Computed values

Within PBEsol ΔSCF on r²SCAN+rVV10 geometries, an F atom (bonded to C, and to Ru of the surface) of intact adsorbed CF2 on Ru(0001) surface with a 1/4 ML p(2×2) oxygen adlayer in hcp hollow sites (coverage 0.99 per nm²) (remark: its lab check passed, but had no case like this; at best metastable, as a reacted form is lower) is found to have a F 1s BE (vs. E_F, one-point calibration to experiment) of 685.46 eV.
Within HSE06 on r²SCAN geometries, an In atom (bonded to 6 O; 3.72 Å from the defect) at interstitial H (charge +1; as a hydroxyl; nearest metals Zn at 2.5 Å, In at 2.7 Å, Zn at 2.7 Å, In at 2.8 Å and In at 3.5 Å) in amorphous phase of In-Ga-Zn-O with 2:1:2 cation stoichiometry (remark: such values missed their lab check, which had only other elements; a learned potential made the glass; includes a lasting rearrangement of the glass; the sign means little, as η is near 1) is found to have a ¹¹⁵In quadrupolar coupling constant C_Q of -82 MHz.
Within RPBE on r²SCAN geometries, vacancy-assisted Pd migration in Al1 Ru1 (Pm-3m) (starting from Pd on Al's site and a vacancy of Al, whose lowest pair has Pd moved to Ru's site) (remark: the same calculation in r2SCAN missed its lab check; a structure wasn't relaxed in its final electronic state; a lower, disordered structure isn't counted; an upper bound; the vacancy wasn't relaxed in its final electronic state) is found to have an E_a for diffusion at constant c_v of 2.54 eV.
the reaction Si3H8* → SiH3SiHSiH3* + H* on Co/Si-terminated CoSi(100) precovered with 2.6 acac per nm² (1.56 nm² cell, acac: acetylacetonate) was studied in harmonic transition-state theory on RPBE//rev-vdW-DF2, where its lg(k_rev/s⁻¹) at 300 °C, site-normalised, unit coverages equals 11.3 and its log10 of the reactive uptake coefficient at 300 °C, excluding site blocking by the layer equals -6.0.
Within r²SCAN, Na interstitial migration in Mo1 N1 (Pnma) (axes b < c < a) is found to have a QTAIM charge of Na in the ground-state configuration of 0.80 e, a magnetic moment of the sodium atom in the minimum-energy configuration of 0 Bohr magnetons, a ground-state relaxation volume of 21.6 Å³, a minimum Na-N distance in the ground state of 2.10 angstrom and a minimum Na-Mo distance in the ground state of 2.32 angstrom.
Gd on B's site in Al7BN8 (Cm) (an ordered alloy) was studied in r²SCAN, where its Gd–N nearest-neighbour bond length for charge +1 equals 2.20 angstrom, its off-center displacement of Gd (charge state +1) equals 0.12 angstrom, its Gd–N nearest-neighbour bond length for charge 0 equals 2.20 angstrom and its off-center displacement of Gd (charge state 0) equals 0.17 angstrom.
O interstitial (O_i) near the interface, o-HfO₂(100) on a-SiO₂ (1.2 Å into the amorphous SiO2 from interface 1, bonded to 2 O at charge +2, bonded to 1 Hf + 1 Si at charge -2, Fermi level at the VBM of orthorhombic HfO2, against O2 molecules) was studied in HSE06 (remark: one site in one model; not checked against measurements), where its formation energy of the 0 charge state equals 0.95 eV and its formation energy of the -1 charge state equals 3.68 eV.
The etch step (*N)3Si(NH2) + HF(g) + NH3(g) → (*N)2SiF(NH2) + *NH + NH3(g) (HF breaking the Si-N back bond, with NH3 as the proton's relay) on a-Si₃N₄ with 4.3 NH₂/nm² and 4.3 NH/nm² (at the Si that starts bonded to N at 1.73, N at 1.73, N at 1.79 and N at 1.79 Å, whose 1.79 Å bond breaks, 1.16 nm² cell) was studied in RPBE//r²SCAN+rVV10 (remark: not checked against measurements; its edge-sharing tetrahedra may be unusually reactive; one patch of a glass that a learned potential made; one site of one small amorphous model; other bonds change too; the product has a lower form; the surface is metastable, as it has a lower form), where its reaction energy from separated reactants to separated products equals 0.21 eV and its energy change on forming the adsorbed products from the separated reactants equals 0.27 eV.